Computed values

With r2SCAN+rVV10, we obtain for amorphous Ta19.3Si10.8O69.9 (remark: a learned potential made the glass) a harmonic phonon specific heat at 500 K of 0.429 J g⁻¹ K⁻¹ and a harmonic phonon specific heat at 600 K of 0.449 J g⁻¹ K⁻¹.

With r2SCAN+rVV10, we obtain for amorphous Si–Mg–O–N (28.5 at.% Si, 16 at.% Mg, 20.5 at.% O and 35 at.% N) (remark: a learned potential made the glass) a harmonic phonon specific heat at 100 K of 0.223 J g⁻¹ K⁻¹, a harmonic phonon specific heat at 150 K of 0.391 J g⁻¹ K⁻¹, a harmonic phonon specific heat at 200 K of 0.538 J g⁻¹ K⁻¹, a harmonic phonon specific heat at 250 K of 0.661 J g⁻¹ K⁻¹, a harmonic phonon specific heat at 300 K of 0.761 J g⁻¹ K⁻¹ and a harmonic phonon specific heat at 400 K of 0.906 J g⁻¹ K⁻¹.

With r2SCAN+rVV10, we obtain for amorphous Hf22.4La13.1O64.5 (remark: a learned potential made the glass) a harmonic phonon specific heat at 500 K of 0.331 J g⁻¹ K⁻¹ and a harmonic phonon specific heat at 600 K of 0.341 J g⁻¹ K⁻¹.

With r2SCAN+rVV10, we obtain for amorphous GeAsTeSe (atomic ratio Ge:As:Te:Se = 25:17:14:44) (remark: a learned potential made the glass) a harmonic phonon specific heat at 500 K of 0.293 J g⁻¹ K⁻¹ and a harmonic phonon specific heat at 600 K of 0.295 J g⁻¹ K⁻¹.

Calculations on amorphous GeAsTeS (atomic ratio Ge:As:Te:S = 12:30:26:32) with r2SCAN+rVV10 (remark: a learned potential made the glass) yield a harmonic phonon specific heat at 100 K of 0.216 J g⁻¹ K⁻¹, a harmonic phonon specific heat at 150 K of 0.262 J g⁻¹ K⁻¹, a harmonic phonon specific heat at 200 K of 0.288 J g⁻¹ K⁻¹, a harmonic phonon specific heat at 250 K of 0.302 J g⁻¹ K⁻¹, a harmonic phonon specific heat at 300 K of 0.311 J g⁻¹ K⁻¹ and a harmonic phonon specific heat at 400 K of 0.320 J g⁻¹ K⁻¹.

Calculations on amorphous Zr33Si31Ti19Hf17 oxide with r2SCAN+rVV10 (remark: a learned potential made the glass) yield a harmonic phonon specific heat at 500 K of 0.580 J g⁻¹ K⁻¹ and a harmonic phonon specific heat at 600 K of 0.606 J g⁻¹ K⁻¹.

Calculations on amorphous SiCN:H (16 at.% Si, 63 at.% C, 7 at.% N and 14 at.% H, ρ = 2.438 g/cm³) with r2SCAN+rVV10 (remark: a learned potential made the glass) yield a harmonic phonon specific heat at 100 K of 0.163 J g⁻¹ K⁻¹, a harmonic phonon specific heat at 150 K of 0.322 J g⁻¹ K⁻¹, a harmonic phonon specific heat at 200 K of 0.485 J g⁻¹ K⁻¹, a harmonic phonon specific heat at 250 K of 0.640 J g⁻¹ K⁻¹, a harmonic phonon specific heat at 300 K of 0.783 J g⁻¹ K⁻¹ and a harmonic phonon specific heat at 400 K of 1.02 J g⁻¹ K⁻¹.

With r2SCAN+rVV10, we obtain for amorphous IGZO (Ga:In:Zn = 68:25:7) (remark: a learned potential made the glass) a harmonic phonon specific heat at 500 K of 0.527 J g⁻¹ K⁻¹ and a harmonic phonon specific heat at 600 K of 0.544 J g⁻¹ K⁻¹.

Calculations on amorphous La82Hf18 oxide with r2SCAN+rVV10 (remark: a learned potential made the glass) yield a harmonic phonon specific heat at 100 K of 0.162 J g⁻¹ K⁻¹, a harmonic phonon specific heat at 150 K of 0.227 J g⁻¹ K⁻¹, a harmonic phonon specific heat at 200 K of 0.270 J g⁻¹ K⁻¹, a harmonic phonon specific heat at 250 K of 0.299 J g⁻¹ K⁻¹, a harmonic phonon specific heat at 300 K of 0.318 J g⁻¹ K⁻¹ and a harmonic phonon specific heat at 400 K of 0.341 J g⁻¹ K⁻¹.

With r2SCAN+rVV10, we obtain for amorphous Si22.8Al4.8Ti4.2B2.8O65.4 (remark: a learned potential made the glass) a harmonic phonon specific heat at 100 K of 0.263 J g⁻¹ K⁻¹, a harmonic phonon specific heat at 150 K of 0.414 J g⁻¹ K⁻¹, a harmonic phonon specific heat at 200 K of 0.541 J g⁻¹ K⁻¹, a harmonic phonon specific heat at 250 K of 0.648 J g⁻¹ K⁻¹, a harmonic phonon specific heat at 300 K of 0.737 J g⁻¹ K⁻¹ and a harmonic phonon specific heat at 400 K of 0.872 J g⁻¹ K⁻¹.

Calculations on amorphous Si79Mg13Al8 oxide with r2SCAN+rVV10 (remark: a learned potential made the glass) yield a harmonic phonon specific heat at 100 K of 0.264 J g⁻¹ K⁻¹, a harmonic phonon specific heat at 150 K of 0.422 J g⁻¹ K⁻¹, a harmonic phonon specific heat at 200 K of 0.554 J g⁻¹ K⁻¹, a harmonic phonon specific heat at 250 K of 0.664 J g⁻¹ K⁻¹, a harmonic phonon specific heat at 300 K of 0.755 J g⁻¹ K⁻¹ and a harmonic phonon specific heat at 400 K of 0.893 J g⁻¹ K⁻¹.

Calculations on amorphous GeSiAsTe (atomic ratio Ge:Si:As:Te = 16:13:29:42) with r2SCAN+rVV10 (remark: a learned potential made the glass) yield a harmonic phonon specific heat at 100 K of 0.189 J g⁻¹ K⁻¹, a harmonic phonon specific heat at 150 K of 0.224 J g⁻¹ K⁻¹, a harmonic phonon specific heat at 200 K of 0.243 J g⁻¹ K⁻¹, a harmonic phonon specific heat at 250 K of 0.253 J g⁻¹ K⁻¹, a harmonic phonon specific heat at 300 K of 0.259 J g⁻¹ K⁻¹ and a harmonic phonon specific heat at 400 K of 0.266 J g⁻¹ K⁻¹.